Calculated properties

WCrMn2Fe2Al2 (P-4m2) / r2SCAN meta-GGA / n(Fe 3d) per atom summed over filled states: 6.7 / mean energy of the filled iron 3d states measured from the Fermi level: -2.95 eV / n(Al 3p) per atom summed over filled states: 2.7 / mean energy of the filled aluminum 3p states measured from the Fermi level: -3.62 eV
monoclinic CsTlTe (No. 12) / r²SCAN+rVV10 / centre of gravity of the occupied Te 5s states with respect to the top of the valence band: -10.02 eV / n(Te 5p) per atom summed over filled states: 4.7 / centre of gravity of the occupied Te 5p states with respect to the top of the valence band: -1.27 eV
ZrMoAl (Imma) / r2SCAN meta-GGA / width of the hyperbolic region: 0.00 eV / mean ε2 over 800–2500 nm (interband only, no Drude term): 44
cubic MnCoRhSb (No. 216) / r2SCAN meta-GGA / compression modulus: 173 GPa